Calculated properties

crystal & space group & theory & density of electronic states g(E) within roughly 0.2 eV on either side of the Fermi level [states/eV per atom] & average Fermi velocity [10⁵ m/s] \\
\hline
Ca$_2$CdIn & P4/mmm & HSEsol & 0.436 & 6.368 \\